DFT results

## intermetallic PdPt₄Zn₂ [R3̄m]
r2SCAN results
bare Drude plasma energy: 6.45 eV
lowest bare plasma energy over all polarisations: 3.45 eV
lowest-energy plasmon: 22.84 eV
plasmonic figure of merit −ε′/ε″ at 633 nm: 0.57
percentage of solar radiation absorbed by an opaque slab: 29 %
luminous transmittance T_lum for a 10 nm thin film: 24 %

## Ba2Pd6InBi [C2/m]
r2SCAN results
C_abs/V of a small sphere in water (400–700 nm): 20 μm²/μm³
C_abs/V of a small sphere in water (700–1350 nm): 6.2 μm²/μm³

## Mn [I4̄3m]
r2SCAN results
real part of the dielectric function at 633 nm: -0.02
ε″(633 nm): 19

## intermetallic MgAg₃Au₄ [I4/mmm]
r2SCAN results
average Bader charge of Mg: 1.64 e
average Bader charge of Ag: 0.10 e
average Bader charge of Au: -0.48 e